| formula | symmetry | case | method | remark | result |
|---|---|---|---|---|---|
| Bi1 Fe1 O4 | I41/a, No. 88 | 6 GPa | DFT-HSE06 | doubtful: the run may have ended in a false, metastable or unconverged electronic or spin state | DOS near EF (about ±0.4 eV) 0.114 states/eV per atom; spin polarization near the Fermi level -27.16 %; largest on-site spin moment 3.085 μB |
| Ga1 Rh1 Sc1 | Pnma, No. 62 | - | DFT-r2SCAN | - | DOS near EF (about ±0.4 eV) 0.593 states/eV per atom |
| Ca1 Co2 Ge2 | I4/mmm, No. 139 | - | DFT-PBEsol | - | DOS near EF (about ±0.4 eV) 0.553 states/eV per atom |
| Co1 Fe1 Ni5 Pd4 | Cm, No. 8 | under biaxial strain of -3% in the (001) plane | DFT-r2SCAN | - | DOS near EF (about ±0.4 eV) 0.824 states/eV per atom; spin polarization near the Fermi level -66.05 %; largest on-site spin moment 3.233 μB; elastic strain energy 19.81 meV atom⁻¹; average in-plane normal stress (+ tensile, − compressive) -8.565 GPa |
| Hf1 N4 V1 Zr2 | C2, No. 5 | NM calculation | DFT-r2SCAN | - | DOS near EF (about ±0.4 eV) 0.451 states/eV per atom; energy relative to the solution obtained from ferromagnetic initial spins 548.1 meV per V atom |
| Co3 Ni5 Sn4 | P3m1, No. 156 | - | revTPSS | - | DOS near EF (about ±0.4 eV) 0.751 states/eV per atom; spin polarization near the Fermi level -32.95 %; largest on-site spin moment 1.317 μB |
| ordered Sc4.5Al1.5N | P-3m1, No. 164 | 8 GPa | TM | doubtful: the average over energy may be far from the value at the Fermi level itself, and can even change the other way | DOS near EF (about ±0.4 eV) 0.731 states/eV per atom |
| Ag1 Cu1 Sn1 Te3 | P21/m, No. 11 | [100] axis strained uniaxially by -1.6% | DFT-PBEsol | - | DOS near EF (about ±0.4 eV) 0.444 states/eV per atom; elastic strain energy 1.219 meV atom⁻¹; axial stress under uniaxial loading (tensile positive) -0.860 GPa |
| Co2 Ge1 Ti1 | P42/mmc, No. 131 | - | SOGGA | - | DOS near EF (about ±0.4 eV) 0.928 states/eV per atom; spin polarization near the Fermi level -2.44 %; largest on-site spin moment 0.783 μB |
| ZrTiIr4Cu2 | P4/mmm | at 8 GPa | vdW-DF2 | - | DOS near EF (about ±0.4 eV) 0.715 states/eV per atom |
| Ge4 Hf1 V6 Zr1 | Amm2, No. 38 | under biaxial strain of -2.4% in the (001) plane | DFT-HSE06 | doubtful: the average over energy may be far from the value at the Fermi level itself, and can even change the other way | DOS near EF (about ±0.4 eV) 0.304 states/eV per atom |
| Ag3 Ba2 O6 Y1 | P4/mmm, No. 123 | 12 GPa | DFT-PBEsol | - | DOS near EF (about ±0.4 eV) 0.098 states/eV per atom |